Computed values

With HSE, we obtain for orthorhombic Na₂RuONBr₅ [Pnma, #62] a calculated E_g of 3.08 eV.
With HSE, we obtain for triclinic Hg₂₄Cd₇RuSe₃₂ [P1, #1] a calculated E_g of 0.00 eV.
With HSE, we obtain for monoclinic bismuth arsenate [P2₁/c, #14] a calculated E_g of 4.81 eV.
With HSE, we obtain for tetragonal CdAsP [P4₁2₁2, #92] a calculated E_g of 1.78 eV.